Simulation summary

formula; symmetry; system; theory; work function [eV]
Ta6WC7; C2/m; (100) surface, 9.8 Å film; HLE17; 4.53
L10 VIr; -; (101)-oriented surface, d_slab = 17.4 Å; DFT (LDA); 4.41
Ta2W3Mo2; -; (10-11) film, about 11 Å thick (on the ordered crystal's own axes), with Nb for the outermost Ta; DFT (LDA); 3.61
Nb2Ni3Si Laves phase; -; (10-10)-oriented surface, d_slab = 8.3 Å; DFT (PBEsol); 4.26
Zr2AuGe2; P4/mbm; (100)-oriented surface, d_slab = 10.2 Å; DFT (PBEsol); 3.58
Ru5Ni; R32; (10-10)-oriented surface, d_slab = 8.0 Å; DFT (PBEsol); 4.59
OsSbTe; P21/c; (001)-oriented surface, d_slab = 9.2 Å; DFT (LDA); 4.88
Be2Hf; P6/mmm; (11-20)-oriented surface, d_slab = 3.8 Å; DFT (r2SCAN); 4.23